Formula; Space group; Case; Functional; Remark; Result
B2 NiGa; Pm-3m, no. 221; -; PBEsol; -; DOS within ~0.4 eV of EF 0.465 states/eV per atom
Ta5Ru; C2/m; -; r2SCAN; -; DOS within ~0.4 eV of EF 0.715 states/eV per atom
TiSe; P-6m2; -; HSE06; -; DOS within ~0.4 eV of EF 0.168 states/eV per atom
Au4In4BiSb; P-3m1, no. 164; (1+1) SL; revTPSS; -; DOS within ~0.4 eV of EF 0.411 states/eV per atom
HfRuSi; P-6m2, no. 187; -; HSE06; -; "DOS within ~0.4 eV of EF 0.458 states/eV per atom; maximum zone-centre vibrational frequency of the computational cell 358.1 cm^-1"
YLuTa2N4; P-3m1, no. 164; (3+3) SL; r2SCAN+rVV10; -; DOS within ~0.4 eV of EF 0.030 states/eV per atom
A15 V3Pd; -; -; HSE12; -; DOS within ~0.4 eV of EF 0.755 states/eV per atom
Ti6ZnSn; P4/mmm, no. 123; (1+1) SL; TM; -; DOS within ~0.4 eV of EF 1.286 states/eV per atom
Cu4Ge2Se3S3; Pmm2; 1 + 1 superlattice; LDA; -; DOS within ~0.4 eV of EF 0.191 states/eV per atom
Ta2Zn3Pt3; Pmm2, no. 25; (1+1) SL; HISS; -; DOS within ~0.4 eV of EF 0.399 states/eV per atom
YSiGe; P2/c; 2 + 2 superlattice; mBEEF; -; DOS within ~0.4 eV of EF 0.348 states/eV per atom
MgNbFeCo; P4/mmm, no. 123; (2+2) SL; HSE06; -; DOS within ~0.4 eV of EF 0.157 states/eV per atom
HfPdNiGa; F-43m, no. 216; -; OFR2; -; DOS within ~0.4 eV of EF 0.586 states/eV per atom
SrAgIn2Sn; I4mm, no. 107; -; TASK; -; DOS within ~0.4 eV of EF 0.190 states/eV per atom
PdAgAuSe; Amm2; 1 + 1 superlattice; SCAN+rVV10; -; DOS within ~0.4 eV of EF 0.286 states/eV per atom
TiNi4; R-3m; -; LDA; -; "DOS within ~0.4 eV of EF 1.479 states/eV per atom; spin polarization near the Fermi level -30.94 %; largest single-site spin moment (m_max) 0.518 μB"
Ir2SnPb; P-6m2, no. 187; -; AM05; -; DOS within ~0.4 eV of EF 0.499 states/eV per atom
HfZrNi2Si4; P4mm, no. 99; -; r2SCAN+rVV10; -; DOS within ~0.4 eV of EF 0.584 states/eV per atom
Hf2C; P-3m1, no. 164; -; HSE06; -; DOS within ~0.4 eV of EF 0.497 states/eV per atom
CsCl-type RhGa; -; -; r2SCAN; -; DOS within ~0.4 eV of EF 0.427 states/eV per atom
Ta3Nb3Zn2; R-3, no. 148; (2+2) SL; WC; -; DOS within ~0.4 eV of EF 1.205 states/eV per atom
NbMoNi6; P-3m1, no. 164; (2+2) SL; PBEsol; -; DOS within ~0.4 eV of EF 0.811 states/eV per atom
MAX-phase Ti2GaC; -; -; r2SCAN; -; DOS within ~0.4 eV of EF 0.358 states/eV per atom
IrGe; Pnma, no. 62; -; r2SCAN; -; DOS within ~0.4 eV of EF 0.483 states/eV per atom
TiNb2; Cmcm, no. 63; -; BLYP; -; DOS within ~0.4 eV of EF 1.476 states/eV per atom
Ti2GaN; P63/mmc; -; PBEsol; -; DOS within ~0.4 eV of EF 0.428 states/eV per atom
Rh4Co2Al3Pt3; Cmmm; 1 + 1 superlattice; r2SCAN; -; "DOS within ~0.4 eV of EF 0.769 states/eV per atom; spin polarization near the Fermi level -39.23 %; largest single-site spin moment (m_max) 1.878 μB"
Ti2SeS; P-6m2, no. 187; (3+3) SL; PBEsol; -; DOS within ~0.4 eV of EF 0.338 states/eV per atom
CoPt2NiAl4; Pmmm, no. 47; -; HSE06; -; "DOS within ~0.4 eV of EF 0.238 states/eV per atom; spin polarization near the Fermi level 2.78 %; largest single-site spin moment (m_max) 1.524 μB"
Ru3As2; P-3m1, no. 164; -; MS-PBEl; -; DOS within ~0.4 eV of EF 0.688 states/eV per atom
Sc2Rh4Ni2BC; P4/mmm; 1 + 1 superlattice; MS2; doubtful: the average over energy may be far from the value at the Fermi level itself, and can even change the other way; DOS within ~0.4 eV of EF 0.460 states/eV per atom
MoFePt2; P4/mmm; -; AM05; -; "DOS within ~0.4 eV of EF 0.741 states/eV per atom; spin polarization near the Fermi level -26.34 %; largest single-site spin moment (m_max) 2.902 μB"